{"formula": "O3c vacancy with one Sr neighbor in HfO2 under Δμ(O) = −1 eV", "xc": "VASP (PBEsol, Makov-Payne)", "thermal trap depth (1st electron) [eV]": 0.977, "E_relax for the first trapped electron [eV]": 0.970, "binding energy [eV]": 1.79}